Simulation summary

MgCd2SnSe4 [Imm2] | r2SCAN+rVV10 | calculated density 5.074 g/cm3 | ⟨dNN⟩ 2.672 Å | unit-cell edge length a 7.371 Å | length of lattice vector b 7.375 Å | c 8.232 Å | average of the 4 shortest interatomic distances from the Se site 2.728 Å